First-principles data

| Formula | Symmetry | System | Theory | Remark | Result |
|---|---|---|---|---|---|
| (11$\bar{2}$0)-oriented rhombohedral AlBN$_{2}$ surface | #160 | 7.1 Å slab | r2SCAN | - | E$_{vac}$ − E$_{CBM}$ 2.42 eV |
| rhombohedral Sc$_{8}$C$_{3}$NS$_{3}$ | #166 | Hf at the Sc position (6-fold site), sublattice concentration 1/16 | r2SCAN | - | average DOS within approximately ±0.4 eV of the Fermi level 0.314 states/eV per atom |
| rhombohedral Si$_{3}$C | #146 | neutral Si antisite on the C site (site 3 of 3), 48-atom supercell | GFN1-xTB (tight binding) | - | calculated widest gap in the density of states around E$_{F}$ 0.535 eV; calculated gap between the highest occupied and lowest unoccupied levels 0.535 eV |
| MnBe3Se4 | P-43m | - | r2SCAN | not the ground state | Hill-averaged shear modulus G$_{H}$ 38.01 GPa; Young's modulus E in the Hill approximation 97.09 GPa; max. atomic spin moment m$_{s}$ 4.331 μB; mixing energy relative to BeSe and MnSe in the F$\bar{4}$3m structure 52.44 meV atom⁻¹; Hill-averaged Poisson ratio 0.277; polycrystalline longitudinal elastic wave velocity v$_{l}$ 5.354 km s⁻¹ |
| monoclinic HfSe$_{3}$ | #11 | Pb at the Se position (site 2 of 3), sublattice concentration 1/24 | rVV10 | - | substitution energy E$_{sub}$ 0.03 eV |
| (100)-oriented triclinic Nb$_{2}$CuO$_{6}$ surface | #2 | 10.9 Å slab | PBEsol | not the ground state | surface energy γ 0.74 J m⁻² |
| trigonal HfSTe | #156 | 2D sheet, 1 layer thick | optB86b-vdW | doubtful: it includes the strain energy of another functional's geometry | enthalpy of formation -1.18 eV atom⁻¹ |
| CdO | Pm-3n | (111) surface, 3.6 Å film | N12 | - | E$_{vac}$ − E$_{CBM}$ 3.97 eV |
| tetragonal Cu$_{4}$Ni$_{4}$Ca$_{3}$ | #121 | - | r2SCAN | - | average DOS within approximately ±0.4 eV of the Fermi level 0.646 states/eV per atom |
| triclinic AlGa$_{2}$Ag$_{3}$SeS$_{5}$ | #1 | - | PBEsol | - | average volume per atom 21.4 Å³ per atom |
| monoclinic Sc$_{6}$CN$_{2}$ | #12 | - | PBEsol | - | frequency of the lowest Γ-point optical mode (negative values denote imaginary frequencies) 173.8 cm-1 |
| orthorhombic BiMg$_{2}$PO$_{6}$ | #63 | - | MS-PBEl | - | calculated widest gap in the density of states around E$_{F}$ 3.994 eV; calculated gap between the highest occupied and lowest unoccupied levels 3.994 eV |
| CeAgCd2 | Fm-3m | - | PBEsol | - | net spin moment 0.18 μ_B/atom |
| triclinic Ti$_{2}$ZrHfS$_{8}$ | #2 | - | HSE06+D3 | - | mean nearest-neighbour (NN) distance of hafnium for a coordination number of 6 2.514 angstrom |
| orthorhombic Os$_{2}$LaB$_{2}$ | #70 | neutral La antisite on the Os site, 30 atoms per supercell, pure elements as reference | PBEsol | - | defect formation energy 1.87 eV |
| Hf3RhCu2 | P4/mmm | (110) surface, 9.2 Å film | HSE12 | - | average DOS within approximately ±0.2 eV of the Fermi level 0.576 states/eV per atom |
| SrY4Se5 | C2/m | (100) surface, 11.8 Å film | BEEF-vdW | - | average DOS within approximately ±0.2 eV of the Fermi level 0.471 states/eV per atom |
| (001)-oriented orthorhombic KRbS surface | #62 | 9.4 Å slab | N12-SX | - | E$_{vac}$ − E$_{CBM}$ 0.90 eV |
| PtSnNb2S8 | Pm | sheet, 1 layer | r²SCAN+rVV10 | - | mean NN distance 2.440 angstrom; thickness excluding van der Waals radii 3.173 angstrom; unit cell dimension a 3.500 angstrom; lattice parameter b 12.25 angstrom |
| (110)-oriented tetragonal HgNa$_{2}$Se$_{2}$ surface | #139 | 9.0 Å slab | LDA | - | ionization potential (IP) 5.27 eV |
| SrLa2SnO6 | P21/c | (001) surface, 12.0 Å film | N12 | - | E$_{vac}$ − E$_{CBM}$ 2.76 eV |
| monoclinic Ga$_{4}$In$_{8}$Sb$_{5}$P$_{7}$ | #5 | - | HSE06 | - | reciprocal of the direction-averaged inverse hole effective mass 0.121 mₑ |
| In3Ga5Sb8 | P-4m2 | neutral In vacancy (site 1 of 2), 32-atom cell | r2SCAN | - | average nearest-neighbor outward relaxation at the defect site -0.403 angstrom; maximum host-atom displacement 0.414 angstrom |
| (110)-oriented tetragonal In$_{4}$PdY$_{5}$ surface | #123 | 7.4 Å slab | PET-OMAD-S (machine-learned potential) | - | surface energy γ 0.92 J m⁻² |